When Nb2SnC MAX phase in P63/mmc (r2SCAN structure) is calculated with HSE06, the specific Sharvin conductance, (0001) plane is 0.455 ×10¹⁵ S/m², the specific Sharvin conductance, (101̄0) plane is 0.704 ×10¹⁵ S/m², the specific Sharvin conductance, (112̄0) plane is 0.691 ×10¹⁵ S/m² and the specific Sharvin conductance, (101̄1) plane is 0.697 ×10¹⁵ S/m². We ran scalar-relativistic r2SCAN on an isolated pair of neutral Y and Xe atoms (lowest electronic state found, relative to the separate atoms) (remark: not checked against measurements) and found that its interatomic potential energy U(r) at r = 1.4 Å is 68.00 eV, its interatomic potential energy U(r) at r = 1.5 Å is 48.82 eV, its interatomic potential energy U(r) at r = 1.6 Å is 35.06 eV, its interatomic potential energy U(r) at r = 1.8 Å is 18.00 eV, its interatomic potential energy U(r) at r = 2 Å is 9.289 eV and its interatomic potential energy U(r) at r = 2.2 Å is 4.770 eV. We ran r²SCAN on O_i defect in amorphous In-Ga-Zn oxide, cation ratio In:Ga:Zn = 5:1:3 (charge -2, as an oxide ion, with O bonded to Zn at 1.97 Å, Ga at 1.98 Å, In at 2.13 Å) (remark: a learned potential made the glass) and found that its maximum harmonic wavenumber ν̃_max of the defect atoms, host held fixed is 528 cm⁻¹ and its Bader charge of that O is -1.30 e. We ran B2GP-PLYP-D3(BJ)//ωB97X-D3(BJ) on the gas-phase dissociative electron attachment e⁻ + FeCpCl → FeCl⁻ + Cp (remark: not checked against measurements) and found that its thermochemical onset at 0 K is 2.28 eV. When the Co_{Si} defect in zinc-blende Si₀.₅Ge₀.₅ (an ordered alloy, net spin 2 μB at charge -1 and 3 μB at charge -2) is calculated with HISS (remark: such values missed their lab check), the vertical emission energy for radiative electron capture at charge state -1 is 0.52 eV, the vertical defect-to-conduction-band transition energy, initial charge -2 is 0.76 eV, the photon energy of vertical emission on hole capture at charge -2, if radiative is 0.59 eV and the vertical absorption energy for exciting a valence band electron to the defect at charge -1 is 0.83 eV. When w-Ga₀.₇₅Sc₀.₂₅N:La with La at 16.7% of cation sites (stress-free, one quasi-random Ga28Sc12La8N48 cell) is calculated with r²SCAN (remark: not checked against measurements), the kt² is 7.5 %. We ran rev-vdW-DF2 on MoCp(CO)2 adsorbed on Mo(321) and found that its shortest Mo(adsorbate)–Mo(surface) bond length is 2.79 Å, its minimum bond length from adsorbed-species carbon to surface molybdenum is 2.12 Å, its minimum bond length from adsorbed-species oxygen to surface molybdenum is 2.12 Å, its largest Mo-C bond length inside the adsorbate is 2.35 Å, its longest intra-adsorbate C-C bond length is 1.44 Å and its largest C-O bond length inside the adsorbate is 1.40 Å. When polar orthorhombic (Pca21) Hf0.5Zr0.5O2 with Ga on 6.25% of the cation sites and compensating vacancies on 1.56% of the O sites ((111) film at +2% biaxial strain, one quasi-random Hf15Zr15Ga2O63 cell, uniform polarization reversal with oxygen crossing the cation planes, through Pbcm) is calculated with LDA (remark: not checked against measurements), the energy barrier to polarisation reversal, ΔEb is 156.6 meV per formula unit, the total energy change on polarization reversal with the dopant configuration frozen is 12.0 meV per formula unit and the spontaneous polarization Ps (half the switched charge along c) is 73.2 μC/cm2. We ran r2SCAN+rVV10//rev-vdW-DF2 on scission of surface-bound CCH₂CH₂CCCH₂CHC into surface-bound CCH₂CH₂C and CCH₂CHC on Ir(211) predosed with O to 3.7 atoms/nm² (1.09 nm² cell) (remark: not checked against measurements; the layer rearranges into a higher form than its reference, and a lower one may exist) and found that its reaction energy for separately adsorbed reactants and products is -0.64 eV. We ran rev-vdW-DF2 on a layer of C adatoms on Si-terminated PtSi (011) (axes b < a < c) (1.58 nm² cell) and found that its WF at 0.6 per nm² is 5.03 eV, its average Bader charge per adsorbate at a coverage of 0.6 nm⁻² is -1.64 e, its WF at 2.5 per nm² is 4.99 eV, its average Bader charge per adsorbate at a coverage of 2.5 nm⁻² is -1.70 e, its WF at 5.1 per nm² is 4.89 eV and its average Bader charge per adsorbate at a coverage of 5.1 nm⁻² is -1.69 e. We ran transition-state theory on ωB97M-V//r2SCAN+rVV10 on the reaction O-H* + Si(nPr)(OMe)3 → O-Si(nPr)(OMe)2* + MeOH (Si(nPr)(OMe)3 = trimethoxy(propyl)silane) on hydroxylated monoclinic ZrO₂(1̄11) with 4.5 bridging OH nm⁻² (1.33 nm² cell, gas at 10 Pa) (remark: r2SCAN+rVV10 missed its lab check on sticking probabilities; includes a rearrangement of the surface) and found that its Arrhenius parameter Ea for the rate constant from the adsorbed state at 250 °C is 0.58 eV and its log10(k/s⁻¹) from the adsorbed state at 250 °C is 7.6. We ran optB88-vdW//rev-vdW-DF2 on the reaction Ni(acac)2* → Ni(acac)* + acac* on Al/Ni-terminated NiAl(110) precovered with 2.4 CH3 per nm² (1.64 nm² cell, acac: acetylacetonate) (remark: the same calculation in rev-vdW-DF2 missed its lab check on clean surfaces' barriers; any barrier to entering the layer is left out; only an estimate, as no saddle converged) and found that its transition-state level on the energy profile, with the gas-phase reactant as zero is -1.37 eV. We ran transition-state theory on RPBE with PBEsol's prefactor on an isolated Mo adatom on Ti(0001) under 1.5% biaxial tensile strain (remark: not checked against measurements; functionals disagree on its spin; only a scale, as the barrier is under 3 kT) and found that its k_hop per path along the easiest direction (T = 400 °C) is 1.1e+11 s⁻¹. When a C atom (in C4H10AlO; bonded to 3 H and C; one of 2 alike) of the adsorbed product of the step O-H* + AlMe2(OiPr) → O-AlMe(OiPr)* + CH4 on surface-hydroxylated (0001) α-Al₂O₃ (areal density of bridging OH = 15.3 nm⁻²) (coverage 0.73 per nm²) is calculated with PBEsol ΔSCF on r2SCAN+rVV10 geometries (remark: not checked against measurements; the product may have lower forms), the C 1s ΔBE relative to C bound to 3 H and C in gas-phase DMAI is -1.32 eV. When Si–Si backbond cleavage by aqueous OH⁻ at SiH-Si in the H-terminated Si9 dimer cluster model of Si(100) (3 further explicit waters, etchant at 1 mol/L, associative path) is calculated with LC-ωPBE-D3(BJ)/SMD//B3LYP-D4 (remark: this method missed its lab check), the Gibbs free energy barrier at 25 °C (largest rise from the reactants or any preceding minimum) is 70.8 kJ/mol and the log10 k (Eyring, per bond, k in s⁻¹, 25 °C, 1 M etchant) is 0.4. When gaseous AlMeI (name: iodo(methyl)aluminium) is calculated with ωB97M-V//ωB97X-D3(BJ), the Al(3s) character of the hole left by vertical ionisation is 33 %, the Al(3p) character of the hole left by vertical ionisation is 29 %, the I(5p) character of the hole left by vertical ionisation is 16 %, the C(2p) character of the hole left by vertical ionisation is 10 %, the ionized-orbital character not attributable to occupied free-atom shells (vertical ionization) is 7 % and the r_rms (ionized orbital, vertical ionization) is 2.0 Å. When the reaction Ta-O + HF → Ta-F + H-O of one molecule with one Ta-O bond in amorphous Ta₂O₅ network (at one 1.84 Å bond picked as typical, with the attacked Ta bonded to 6 O, and the leaving O to 2 Ta at an angle of 145° to the bond) is calculated with r2SCAN on r2SCAN+rVV10 geometries (remark: not checked against measurements; a learned potential made the glass; the search is unsure in glasses with a metal), the energy of the pre-reaction complex relative to the gas-phase molecule and the bare glass is 0.06 eV. When a Ga atom (bonded to 4 O; 2.94 Å from the defect) at interstitial H (charge -1; as a hydroxyl; nearest metals In at 2.5 Å, In at 2.7 Å, Ga at 2.9 Å, In at 3.0 Å and Ga at 3.0 Å) in a-InGaZnO₄ at a low density of 5.53 g/cm³ is calculated with LAK on r2SCAN geometries (remark: such values missed their lab check; a learned potential made the glass; it may ionize in a larger cell; metals trap two of the electrons, and in HSE06 such forms are almost never as stable as charge +1), the NQCC C_Q for Ga-71 is -7.9 MHz. We ran ωB97M-V//ωB97X-D3(BJ) on the gas-phase DEA pathway from SiF₂(SH) to the fragment anion SH⁻ and its neutral counterpart SiF₂ (remark: not checked against measurements) and found that its thermochemical onset at 0 K is -0.67 eV. We ran LDA on boron- and lutetium-codoped wurtzite AlN, with 8.33% and 8.33% of cation sites occupied, respectively (stress-free, one quasi-random Al40B4Lu4N48 cell, uniform polarization reversal through the layered hexagonal structure) (remark: the same calculation in r2SCAN+rVV10 missed its lab check; real films switch at far lower fields) and found that its intrinsic coercive field from the maximum slope of the switching path, forward is 26.9 MV/cm and its theoretical intrinsic coercivity from the steepest slope of the polarization-reversal path, backward is 29.0 MV/cm. We ran RPBE//rev-vdW-DF2 on the reaction SiF2I2* → SiF2I* + I* on Ru/Si-terminated CsCl-type RuSi(110) (remark: it probably has a faster way to split) and found that its transition-state level on the energy profile, with the gas-phase reactant as zero is 0.54 eV. When an In atom (neighbours O at 2.05, 2.14, 2.20, 2.21 and 2.32 Å; nearest metal Zn at 3.02 Å; 2.32 Å from the defect) at an O vacancy (charge +1; the missing O was bonded to 1 In, 1 Ga and 1 Zn; nearest metals Ga at 2.0 Å, Zn at 2.2 Å, In at 2.3 Å, In at 2.9 Å and Zn at 3.2 Å) in amorphous In-Ga-Zn oxide (In:Ga:Zn = 2:1:3) is calculated with LAK on r2SCAN geometries (remark: a learned potential made the glass; this form is never the stable one in HSE06), the spin-up minus spin-down s-electron count in the atomic PAW sphere is 0.005 electrons, the p-electron spin moment of the atom within its PAW sphere is 0.003 electrons and the local d spin magnetization in the PAW sphere is 0.003 electrons. When gaseous Ru(OMe)2 (name: dimethoxoruthenium) is calculated with binary-encounter-Bethe (BEB) theory on Hartree-Fock orbitals with an ωB97M-V threshold (remark: not checked against measurements; Hartree-Fock's electronic state may differ from DFT's), the electron-impact TICS at 10 eV is 0.113 Å², the electron-impact TICS at 12 eV is 0.495 Å², the electron-impact TICS at 15 eV is 1.63 Å², the electron-impact TICS at 20 eV is 4.28 Å², the electron-impact TICS at 30 eV is 8.49 Å² and the electron-impact TICS at 50 eV is 12.3 Å². We ran HSE06 on r2SCAN geometries on an In atom (bonded to 5 O; 3.06 Å from the defect) at interstitial H (charge +1; as a hydroxyl; nearest metals Ga at 2.4 Å, Ga at 2.5 Å, Ga at 2.6 Å, Ga at 2.6 Å and In at 2.7 Å) in non-crystalline In–Ga–Zn oxide with [In]:[Ga]:[Zn] = 1:4:1 (remark: such values missed their lab check, which had only other elements; a learned potential made the glass) and found that its C_Q(¹¹⁵In) is -374 MHz.